Calculated properties

crystal & space group & system & method & remark & result \\
\hline
Pb$_2$HfZrO$_6$ (lead hafnium zirconium oxide) & Imm2 & - & r2SCAN meta-GGA & - & formation energy from the elements -2.81 eV per atom \\
intermetallic LaYScTl$_9$ & P3m1 & - & MACE-MPA-0 (machine-learned potential) & - & formation energy from the elements -0.23 eV per atom \\
Ba2LaTaO6 & C2/m & (010) surface, 12.3 Å film & DFT (PBEsol) & - & theoretical E$_g$ 2.77 eV \\
diamond cubic Si & Fd-3m & (110) surface, 9.7 Å film, hydrogen-capped & DFT (PBE) & - & ionization potential (IP) 4.73 eV \\
HfPtSe$_2$Te$_2$ & P3m1 & neutral platinum vacancy (VPt), 24-atom cell, μ$_i$ = μ$_i$(pure element) & PET-OMat-S (machine-learned potential) & doubtful: it includes the strain energy of another functional's geometry & formation energy 2.78 eV \\
intermetallic MnReNi$_4$In$_2$ & P4/mmm & - & DFT (PBE) & - & crystallographic density D$_x$ 10.36 g/cc; average nearest-neighbor distance 2.616 angstrom; average distance between Mn and its 8 nearest neighbours 2.693 angstrom; average distance between Re and its 8 nearest neighbours 2.591 angstrom \\
O$_6$Se$_2$Ti & P2$_1$/c & tantalum-on-titanium substitution (TaTi), site fraction 1/4 & DFT (PBE) & doubtful & total magnetic moment per cell 1 Bohr magnetons \\
InSb (indium antimonide) & - & film with its surfaces parallel to the (110) planes, around 12 Å in thickness & r2SCAN meta-GGA & - & ionization potential (IP) 4.73 eV \\
InSbTe$_3$ & R3m & nanosheet, 3-layer-thick film & PBE+D4 & doubtful & density of states within about 0.2 eV of the Fermi energy 0.150 states/eV per atom \\
Os & P63/mmc & neutral H interstitial, under +1.5% of biaxial strain in the (0001) plane, 36-atom cell & DFT (PBEsol) & - & displacement d$_{max}$ of the most displaced host atom 0.039 angstrom \\
ordered AlP$_{0.8}$As$_{0.2}$ & Imm2 & (100) surface plane, film thickness 3.9 Å & r2SCAN meta-GGA & - & E$_{surf}$ 0.80 J m⁻² \\
bcc Fe & Im-3m & (111) surface, 14.6 Å film & DFT (PBEsol) & - & average nearest-neighbor distance 2.370 angstrom; slab thickness d between the centres of the outermost atoms 13.46 angstrom; closest atom–atom distance 2.316 angstrom \\
As$_3$N$_4$Sb & - & nanosheet & HSE06 hybrid DFT & - & theoretical E$_g$ 2.59 eV \\
rock-salt IK & - & selenium-on-iodine substitution (SeI), site fraction 1/16 & DFT (PBE) & - & unit cell dimension a 7.168 angstrom; mean dopant-site bond length (CN = 6) 3.510 angstrom; change in average atomic volume -0.822 % \\
rock-salt HfN & Fm-3m & neutral N vacancy, 32-atom cell & DFT (PBEsol) & - & density of states within about 0.4 eV of the Fermi energy 0.324 states/eV per atom \\
ordered Hf$_{0.75}$Zr$_{0.25}$S$_2$ & - & nanosheet & DFT (PBEsol) & doubtful: it includes the strain energy of another functional's geometry & formation energy from the elements -1.58 eV per atom \\